DFT results

InP(110) surface without adsorbates, recoil ejection of P from the surface, 6.791 eV primary knock-on atom P, 0.01 Å deeper than the outermost atom, 3 P–In bonds to the slab, directed along the normal toward vacuum, 1.47 nm² cell, 0 K, one simulation by r2SCAN molecular dynamics -> local moment μ_P (within atomic spheres, t = 8.34 fs) 0.00 Bohr magnetons, local moment μ_P (within atomic spheres, t = 17.64 fs) 0.00 Bohr magnetons, local moment μ_P (within atomic spheres, t = 26.81 fs) 0.25 Bohr magnetons, local moment μ_P (within atomic spheres, t = 40.29 fs) 0.88 Bohr magnetons, local moment μ_P (within atomic spheres, t = 56.26 fs) 1.05 Bohr magnetons, local moment μ_P (within atomic spheres, t = 77.59 fs) 1.12 Bohr magnetons